C2HoTa [R-3m, #166]
functional: r²SCAN, for the best-conducting or the mean polarisation
remark: above a zero of ε1 at 0.61 eV that is too damped to count
lowest plasmon excitation energy (polarization-averaged or polarized along the best-conducting direction): 20.46 eV

Au2PtSn4 [C2/m, #12]
functional: r²SCAN+rVV10
atomic volume: 22.7 Å^3/atom

CoGeV [F-43m, #216]
functional: r²SCAN
remark: without LO-TO splitting
highest phonon wavenumber at q = 0 (without LO–TO splitting): 300 cm⁻¹

Co7Pd [P-6m2]
functional: GGA-PBEsol
average phonon-limited current spin polarization: 95 %
maximum spin polarization of the phonon-limited current over all directions: 97 %
absolute value of the average spin polarisation of the phonon-limited current: 95 %
lowest principal resistivity ρ_min at 300 K (phonon scattering only): 2.71 μΩ-cm

smithsonite (CO3Zn)
functional: HSE
theoretical Eg (direct): 6.71 eV

melilite-type Be2Er2O7Si, (201) facet
functional: r²SCAN
specific surface energy: 1.52 J/m²

Cu2Ga2STe3 [C2, #5]
functional: HSEsol
theoretical Eg (direct): 1.49 eV
theoretical electronic band gap Eg with SOC included: 1.34 eV
ρ_calc: 5.81 g/cm³
decomposition energy ΔEd (compound minus competing phases): 29 meV atom⁻¹

Ba3AlP3 [Cmce]
functional: r²SCAN
κL along a at 300 K (BTE, r2SCAN): 1.30 W/(m·K)
lattice thermal cond. κ_latt ∥ b (T = 300 K, r2SCAN, Boltzmann eq.): 1.44 W/(m·K)
c-axis lattice thermal conductivity at 300 K from the Boltzmann transport equation with r2SCAN: 1.54 W/(m·K)
phonon MFP at 50% of cumulative κL at 300 K from the Boltzmann transport equation with r2SCAN: 37.3 nm
isotropic average of the lattice thermal conductivity tensor at 300 K without isotopic disorder (phonon Boltzmann equation, r2SCAN meta-GGA): 1.43 W/(m·K)
proportion of heat-carrying phonon scattering due to four-phonon interactions in an r2SCAN BTE calculation at 300 K: 7.3 %

GeO4Sr2 [P2_1/c, #14]
functional: HSE
theoretical energy band gap: 5.49 eV

ordered Ga0.875Al0.125As [F-43m, #216], (331) facet
functional: r²SCAN+rVV10
remark: may be polar
specific surface energy: 1.07 J/m²

CrIn3O6 [R-3, #148]
functional: r²SCAN+U
shear modulus of elasticity: 72.1 GPa
E: 191 GPa

Ca2O5W [P2_1/c, #14]
functional: r²SCAN+rVV10
net magnetization: 0.00 μB per atom

Ga3MgY [I-4m2, #119], spin-orbit: if heavy
functional: linear response in r²SCAN
electron-phonon coupling parameter λel-ph: 0.72

FeMnP2 [Pmc2_1, #26]
functional: r²SCAN+rVV10
net magnetization: 0.00 μB per atom

BaCu2Ge [Pmmn, #59]
functional: phonons alone in r²SCAN, at 300 K
conduction-electron mean free path at 300 K calculated with r2SCAN plus any correction for spin-orbit interaction: 11.3 nm
phonon-limited electrical resistivity at 300 K (r2SCAN, including any spin-orbit correction): 33.75 μΩ-cm

GdRhTe [F-43m]
functional: r²SCAN
maximum local magnetic moment: 7.05 μ_B
μ0M: 1.16 T
energy of the lowest non-ferromagnetic order relative to the ferromagnetic state: 3 meV per magnetic atom

Nb2O8Sr3 [R-3m, #166]
functional: HSE
atomic volume: 15.8 Å^3/atom

SSb2Se2 [R-3m, #166]
functional: r²SCAN+D4
ρ_calc: 5.46 g/cm³
decomposition energy ΔEd (compound minus competing phases): 25 meV atom⁻¹

ordered Zr0.5Ti0.5W2 [F-43m, #216], (110) facet
functional: r²SCAN
specific surface energy: 3.17 J/m²

As2SSe2 [C2/m, #12]
functional: HSE06+D3
theoretical energy band gap: 1.11 eV
observed: As2SSe2 (amorphous): optical gap 1.94 eV

BiFSe2Sr [P4/nmm, #129]
functional: optB86b-vdW
net magnetization: 0.00 μB per atom

Hf2AlC MAX phase [P63/mmc]
functional: the bands' velocities (r²SCAN, with PBEsol's spin-orbit correction)
plasma energy ħω_p calculated with r2SCAN, including any SOC shift: 4.22 eV

Ta2V3Ge [P63/mmc], (11-23) surface
functional: r²SCAN
specific surface energy: 2.75 J/m²

AgZn5 [P-62m]
functional: r²SCAN+rVV10
ratio of the two largest principal plasma energies (smaller/larger): 0.75
total solar absorptance of a smooth, flat surface: 27 %
daylight transmittance at a film thickness of 10 nm: 9 %
−Re(ε)/Im(ε) at a wavelength of 1064 nm: 1.07
spectral reflectance at 1064 nm: 80 %
difference in reflectivity between polarization directions at a wavelength of 1064 nm: 14 points